[PET-OMat-S (machine-learned potential)] Ag1 Au1 Ni2 Sn4 (space group No. 12), (010) slab, film thickness 10.2 Å: E_surf = 0.79 J/m^2
[HSE12] Ba1 Si1 Te3 (space group No. 2), (001) slab, film thickness 7.9 Å: CBM depth below vacuum = 3.55 eV
[LDA] Si4Sn3Ge (space group P-43m): electronic DOS in a window of about ±0.4 eV centered on the Fermi energy = 0.032 states/eV per atom
[r²SCAN] Bi1 La3 Se2 (space group No. 164), (10-10) slab, film thickness 15.2 Å: E_surf = 0.98 J/m^2
[PBEsol] ordered Hf0.5Zr0.5C (space group No. 164), neutral C-site vacancy (VC) (next to 6 Zr), relative to the pure elements, supercell of 36 atoms: ΔEf = 0.90 eV
[r²SCAN] CsLiHgF6 (space group P312): electronic DOS in a window of about ±0.2 eV centered on the Fermi energy = 1.096 states/eV per atom
[SevenNet-l3i5 (machine-learned potential)] ordered Hf0.5Zr0.5GeO4 (space group No. 2): volume = 11.3 Å3/atom
[B1WC] Co1 Cr1 O4 (space group No. 15): theoretical largest energy gap near the Fermi level = 1.401 eV, theoretical highest occupied to lowest unoccupied eigenvalue gap = 1.401 eV, highest spin moment of any atom = 2.630 Bohr magnetons
[LDA] ordered In0.5Ga0.5AlS3 (space group No. 146): enthalpy of formation = -0.96 eV/atom
[r²SCAN+D3(BJ)-ATM+SOC] ordered In1.5Ga1.5Se4 (space group No. 166), Cl atom occupying a Se lattice site (ClSe) (next to 2 Ga and 2 In), on 1 of 16 sublattice sites: electronic DOS in a window of about ±0.4 eV centered on the Fermi energy = 0.298 states/eV per atom
[r²SCAN+SOC] B2 RuAl, Sc atom occupying a Ru lattice site (ScRu), on 1 of 16 sublattice sites: energy of substitution = 0.40 eV
[WC] RbKAg2Te2 (space group P-3m1), (11-20) surface, 11.8 Å film: CBM depth below vacuum = 2.81 eV
[r²SCAN+SOC] Mo1 Ta2 (space group No. 164) (remark: doubtful: it includes the strain energy of another functional's geometry): enthalpy of formation = -0.11 eV/atom
[r²SCAN] NiSnSb (space group Pmn21), (010) surface, 10.9 Å film (remark: doubtful): electronic DOS in a window of about ±0.2 eV centered on the Fermi energy = 0.549 states/eV per atom
[r²SCAN] ordered Sc3BiSe5.5S0.5 (space group No. 6): ΔH_mix relative to Sc3BiS6 (P21/m) and Sc3BiSe6 (P21/m) = -2.788 meV/atom
[HSE12] Ag2 Ge1 Hg1 S2 Te2 (space group No. 42), (110) slab, film thickness 9.0 Å (remark: doubtful: this k-mesh is coarse for a metal): valence band maximum below the vacuum level = 5.71 eV
[LDA] Ir2 V1 (space group No. 141), (101) slab, film thickness 7.4 Å: electronic DOS in a window of about ±0.2 eV centered on the Fermi energy = 0.956 states/eV per atom, highest spin moment of any atom = 0.002 Bohr magnetons
[r²SCAN+SOC] LaAgZn2 (space group Fm-3m), (110) surface, 9.7 Å film: work function = 3.50 eV
[HSE06] K2NiF4-type Ca2SiO4: theoretical largest energy gap near the Fermi level = 6.112 eV, theoretical highest occupied to lowest unoccupied eigenvalue gap = 6.112 eV
[HSE06] InAl5As6 (space group R3), neutral In interstitial, 24-atom cell (remark: doubtful): total spin moment per cell = 0.250 Bohr magnetons, highest spin moment of any atom = 0.013 Bohr magnetons
[r²SCAN0] O3 Sn1 Sr1 (space group No. 74), Ag atom occupying a Sn lattice site (AgSn), doped with 12.5% silver: theoretical highest occupied to lowest unoccupied eigenvalue gap = 2.317 eV, total spin moment per cell = 1 Bohr magnetons, highest spin moment of any atom = 0.368 Bohr magnetons
[r²SCAN] Bi1 F5 Ni1 (space group No. 15), Al atom occupying a Ni lattice site (AlNi), on 1 of 4 sublattice sites (remark: not the ground state): total spin moment per cell = 5 Bohr magnetons, highest spin moment of any atom = 1.555 Bohr magnetons
[PBEsol] Cs3 F6 Ga1 (space group No. 148), (11-20) slab, film thickness 13.4 Å: valence band maximum below the vacuum level = 6.80 eV
[PBEsol+DMFT] SrRuNiO6 (space group P312), (11-20) surface, 5.0 Å film: max. long-lived d moment (PM state) = 1.851 Bohr magnetons, largest unscreened (instantaneous) d-shell local moment = 2.070 Bohr magnetons
[vdW-DF3-opt2] C1 Hf2 Ni1 (space group No. 63), (001) slab, film thickness 6.7 Å: work function = 3.88 eV
[r²SCAN] Hg3 S3 Se1 Te2 Zn3 (space group No. 8): effective mass of electrons = 0.06 m0
[LDA] Ge2Bi2Se5 (space group P-3m1), sheet, 1 layer: valence band maximum below the vacuum level = 5.70 eV
[r²SCAN+SOC] Ca1 Ge1 Pt2 Si1 (space group No. 129), (100) slab, film thickness 8.5 Å: E_surf = 1.00 J/m^2
[HSE06] ordered Ga0.875Al0.125As0.875Sb0.125 (space group No. 160): theoretical largest energy gap near the Fermi level = 0.522 eV, theoretical highest occupied to lowest unoccupied eigenvalue gap = 0.522 eV
[PBEsol] WN (space group P63mc), V substituting for W (site 2 of 2), 1 in 16: energy of substitution = -1.90 eV
[WC] Fe5Al8 (space group I-43m): electronic DOS in a window of about ±0.4 eV centered on the Fermi energy = 0.540 states/eV per atom, spin polarisation of the electronic states near the Fermi level = -48.92 %, highest spin moment of any atom = 1.757 Bohr magnetons
[r²SCAN+rVV10] Al1 Co1 Ru1 Ti1 (space group No. 216), (110) slab, film thickness 6.3 Å: E_surf = 3.02 J/m^2